DFT results

Formula & System & Functional & Remark & Result \\
\hline
zinc blende Si$_{0.5}$Ge$_{0.5}$ & Si-site Ni, ordered-alloy cell, N↑ − N↓ equivalent to 1 μB with defect charge +1 and 2 μB with defect charge 0 & DFT (r2SCAN) & the same atoms are lower as another defect; the spin is unsure; this method missed its lab check & trap level E$_{t}$ − E$_{v}$ (0/+1) 0.05 eV; trap depth E$_{c}$ − E$_{t}$ (0/+1) 0.73 eV \\
amorphous In-Ga-Zn-O (In:Ga:Zn = 4:2:3) & O atom (neighbours Zn at 1.94 Å (which has 5 O), In at 2.08 Å (6 O), In at 2.13 Å (4 O); 2.72 Å from the defect) at an O vacancy holding one H (charge -1; as H on metal; the missing O was bonded to 2 In and 2 Zn; nearest metals In at 2.1 Å, Zn at 2.2 Å, Zn at 2.3 Å, In at 2.4 Å and In at 2.8 Å) & HSE06 ΔSCF on r²SCAN geometries & not checked against measurements; a learned potential made the glass; it may ionize in a larger cell; metals trap two of the electrons, and in HSE06 such forms are almost never as stable as charge +1; without the cell's charged background, about 0.2 eV higher per unit of positive charge & ΔE$_{B}$(O 1s) with respect to the pristine-film O average -1.28 eV \\
self-trapped holes (a peroxide at charge +2) in amorphous In-Zn oxide (In:Zn = 5:1) & on atoms within a few Å of an O site at the top of the valence band, originally bonded to Zn at 1.97 Å, Zn at 1.99 Å, In at 2.11 Å, In at 2.28 Å, Fermi level at the conduction band minimum, against the perfect film & HSE06 (relaxed in HSE06) & a learned potential made the glass; not checked against measurements, and a related check on crystals missed; one site in one model & ΔE$_{f}$ (charge +2) 1.93 eV; ΔE$_{f}$ (charge +1) 1.26 eV \\
H at the Σ3 (110) twist grain boundary in bcc Mo & 1.19 solute atoms per nm² & DFT (r2SCAN) & this method missed its lab check & energy change on moving the solute from its most stable bulk Mo site to the most stable segregation site (negative if bound) -0.56 eV \\
amorphous InGaZnO4 of low density (5.53 g/cm³) & metal atom (of those within 4 Å) whose 1s level changes most at an O vacancy (charge +2) & HSE06 ΔSCF on r²SCAN geometries & not checked against measurements; a learned potential made the glass; without the cell's charged background, about 0.2 eV higher per unit of positive charge; some sites include a lasting rearrangement of the glass & In 3d core-level shift (CLS) averaged over the 7 sites with 4 O as bonded neighbours and referenced to the mean In binding energy in the defect-free film 0.75 eV; In 3d core-level shift (CLS) averaged over the 6 sites with 5 O as bonded neighbours and referenced to the mean In binding energy in the defect-free film 0.40 eV; site-averaged Zn 2p CLS (8 Zn sites, site BE minus mean Zn BE in the defect-free film) 0.89 eV; lowest Zn 2p binding energy shift among 8 Zn sites with respect to the Zn average in the defect-free film 0.65 eV; Zn 2p binding energy minus its mean over Zn atoms in the defect-free film, highest of 8 sites where the atom in question is Zn 1.19 eV \\
Al$_{2}$O$_{3}$ (amorphous, 7.2 surface OH per nm²) & O atom (bonded to H and C; donating an H bond to O) of intact adsorbed HCOOH, coverage 0.90 × 10¹⁴ cm⁻² & r²SCAN on r²SCAN+rVV10 geometries & one small patch, and a learned potential made the glass; the surface is metastable, as it has a lower form; at best metastable, as a reacted form is lower & Q$_{Bader}$ of O (ground state) -1.23 e \\
SiH adsorbed on Ni/Si-terminated NiSi(010) (axes b < a < c) & - & RPBE//rev-vdW-DF2 & the same calculation in rev-vdW-DF2 missed its lab check & energy of formation from SiH$_{4}$(g) and H$_{2}$(g) -0.57 eV \\
a Si dangling bond (backed by three Si) near the interface of Al2O3/SiO2 on Si(001) & 0.7 Å into the Si from interface 4, the lower (001) face of Si against SiO2 & hybrid DFT (HSE06) & one site in one model; one charge is only metastable; this method failed its lab check & energy level above the valence band of silicon for a vertical change of charge state from +1 to 0 0.29 eV; reorganization energy in the final charge state, q = +1 → 0 0.31 eV; mass-weighted atomic displacement on charge capture or emission, ΔQ (+1/0) 3.0 amu^½ Å \\
gaseous Ge(OH)(dmap) & name: (1-dimethylamino-2-propoxo)(hydroxo)germanium & binary-encounter-Bethe (BEB) theory on Hartree-Fock orbitals with an ωB97M-V threshold & not checked against measurements & Maxwellian-averaged ionization rate coefficient at an electron temperature of 2 eV 5.6e-16 m³/s; Maxwellian-averaged ionization rate coefficient at an electron temperature of 3 eV 4e-15 m³/s; Maxwellian-averaged ionization rate coefficient at an electron temperature of 5 eV 2.5e-14 m³/s; Maxwellian-averaged ionization rate coefficient at an electron temperature of 10 eV 1.3e-13 m³/s \\
fluorine-modified β-Si$_{3}$N$_{4}$(10$\bar{1}$0), obtained from the clean surface by replacing 6.0 N/nm² with 3 F apiece & reaction N(surface) + 3/2 F2(g) → 3 F(surface) + 1/2 N2(g), 1.32 nm² supercell & HSE06//r²SCAN+rVV10 & not checked against measurements; a rebuilt layer, which a real surface needn't reach & mean reaction energy between zero coverage and this coverage -12.55 eV \\
the gas-phase dissociation RhCp(chd) → Rh(chd) + Cp & chd: 1,3-cyclohexadiene & r²SCAN-D4//ωB97X-D3(BJ) & not checked against measurements & bond cleavage energy at 0 K 4.52 eV \\
amorphous HfO$_{2}$ sandwiched between Ti$_{3}$AlC(001) electrodes & O atom (bonded to 4 Hf at 2.01 to 2.48 Å; 4.2 Å into the amorphous HfO2 from the electrode's outer plane) in a stack & PBEsol ΔSCF on r²SCAN geometries & atoms' shifts narrowly missed their lab check; one small model of the interface; the stack's own moments are left out; the shift's zero is unsure by a few tenths of an eV & O 1s peak shift toward higher binding energy from the average position in a-HfO$_{2}$ at 3 to 5.5 Å from the metal surface 0.16 eV; initial-state O 1s CLS relative to the average line 3 to 5.5 Å into the amorphous HfO$_{2}$ from the metal 0.19 eV; core-hole screening contribution to the O 1s shift with respect to the average line in the amorphous HfO$_{2}$ between 3 and 5.5 Å from the metal -0.03 eV \\